First-principles data

[RPA+ on HSE06's orbitals] 3C-silicon carbide, Pt_{i} migration, q = +2 (remark: r2SCAN's value in the smaller cell, where this and the later corrections are taken, differs from the larger cell's by 0.27 eV; this method missed its lab check): energy barrier for migration in three dimensions = 2.04 eV
[r2SCAN+U] (010) ScWO4 surface [Cmmm, no. 65], terminated by O over ScWO2, from the bulk band edges: ionisation energy = 6.3 eV
[r2SCAN with HSE06 band edges] zinc cyanamide [I-42d, no. 122], antisite nitrogen on the zinc sublattice (N_{Zn}): no. of unpaired e⁻ (charge +1) = 0.00, no. of unpaired e⁻ (charge 0) = 1, no. of unpaired e⁻ (charge -1) = 0.00
[DFT (r2SCAN)] MgF2 [Pbcn], self-trapped electron (remark: no self-trapped carrier was found): self-trapping energy = 0.00 eV
[DFT (r2SCAN)] monoclinic zirconia [P21/c, no. 14], chlorine-on-oxygen substitution complexed with an oxygen interstitial (Cl_{O}–O_{i}) (remark: Cl_O–O_i(+5) has rearranged away from the named sites; the host may rearrange around Cl_O–O_i(+5); Cl_O–O_i(+5) may not be converged; the host may rearrange around Cl_O(+3)): binding energy (Cl_{O}³⁺ + O_{i}²⁺ → (Cl_{O}–O_{i})⁵⁺, positive means attraction) = 0.07 eV
[DFT (r2SCAN)] (110) tetragonal Ni12P5 surface, terminated by Ni over P: vacuum work function = 4.8 eV
[r2SCAN with HSE06 band edges] Cs3B6H12Se4Br [P63mc], Be on B's site, site 6c at 0.44 0.56 0.67, in equilibrium with the phases into which the crystal would decompose (remark: further charges may be stable): energy of defect formation with the Fermi level at the gap centre = 2.02 eV
[hybrid DFT (HSE06)] bixbyite indium oxide, Fe_{i} migration, q = +2, unpaired electrons: 4: 3D migration energy barrier Em = 0.62 eV
[r2SCAN+rVV10 with HSE06 band edges] stannite Cu2HgSiTe4, lithium-on-mercury substitution (Li_{Hg}), Δμ at the growth limit of lowest defect ΔHf: defect formation energy at the valence band maximum (q = 0) = 0.48 eV, defect formation energy at the valence band maximum (q = -1) = 0.51 eV
[DFT (r2SCAN)] Y2Cr2C3 [C2/m, no. 12], neutral carbon monovacancy (V_{C}), under C-rich growth conditions, 2a site at x = 0, y = 0, z = 0: formation energy before relaxation = 1.91 eV, change in net magnetisation = 5.8 Bohr magnetons
[r2SCAN+U] SrZnCr(PO4)2 [P-1], (01-1) surface, ending in 2 O over O and Cr, from the bulk band edges: ionisation energy = 5.0 eV
[DD-RSH-CAM] BaLaAgSe2S [Cmcm, no. 63], sulfur monovacancy (V_{S}) (remark: further charges may be stable): charge-state transition level (2+/+) referenced to the VBM = 1.28 eV, charge-state transition level (2+/+) under the CBM = 1.33 eV, charge-state transition level (+/0) referenced to the VBM = 1.37 eV, charge-state transition level (+/0) under the CBM = 1.24 eV